Q: What does DFT (r2SCAN) give for LaPd12Bi3 (No. 123)?
A: The ε1 at 633 nm is 0.13 and the ε2 at 633 nm is 30.